Within RPBE//r²SCAN+rVV10, AlN(10-10), with one OH on each top Al and one H on each top N, after adsorbing 6.5 HCl per nm² (0.93 nm² supercell) (remark: a rebuilt layer, which a real surface needn't reach; the starting surface has a lower form) is found to have a change in the vacuum level from the unmodified surface, with potentials aligned deep in the slab of 0.70 eV.
initially bare wurtzite ZnO(10$\bar{1}$0) with 3.0 × 10¹⁴ O cm⁻² replaced by S (1.34 nm² supercell) was studied in RPBE//r²SCAN+rVV10, where its change in the vacuum level from the unmodified surface, with potentials aligned deep in the slab equals 0.41 eV.
Within RPBE//r²SCAN+rVV10, initially bare α-Al2O3(0001), after adsorbing 5.1 HF per nm² (1.37 nm² cell) (remark: a rebuilt layer, which a real surface needn't reach) is found to have a change in the vacuum level from the unmodified surface, with potentials aligned deep in the slab of 1.79 eV.
HCl/hydroxylated β-Ga$_2$O$_3$(010) (HCl coverage 2.9 nm⁻², initial terminal OH 5.8 nm⁻², initial bridging OH 5.8 nm⁻²) (1.37 nm² supercell) was studied in r²SCAN+rVV10, where its change in the vacuum level from the unmodified surface, with potentials aligned deep in the slab equals 0.42 eV.
β-Si3N4(0001) with 6.0 OH and 6.0 NH per nm², after replacing 6.0 OH per nm² by Cl (1.50 nm² cell) was studied in HSE06//r²SCAN+rVV10 (remark: the starting surface has a lower form), where its change in the vacuum level from the unmodified surface, with potentials aligned deep in the slab equals -0.13 eV.
hydroxylated anatase TiO$_2$(001) (4.7 nm⁻² terminal OH) with 6.2 nm⁻² adsorbed HCl (1.28 nm² supercell) was studied in RPBE//r²SCAN+rVV10, where its change in the vacuum level from the unmodified surface, with potentials aligned deep in the slab equals 0.27 eV.
Within rev-vdW-DF2//r²SCAN+rVV10, initially bare Ge(100), with buckled dimers (p(2×2)), after adsorbing 3.1 F per nm² (1.28 nm² cell) (remark: r2SCAN+rVV10 missed its lab check on level shifts) is found to have a change in the vacuum level from the unmodified surface, with potentials aligned deep in the slab of 1.15 eV.
Within HSE06//r²SCAN+rVV10, the initially bare bixbyite In$_2$O$_3$(111) surface at an adsorbed HF coverage of 5.1 nm⁻² (1.78 nm² supercell) (remark: a rebuilt layer, which a real surface needn't reach) is found to have a change in the vacuum level from the unmodified surface, with potentials aligned deep in the slab of 0.16 eV.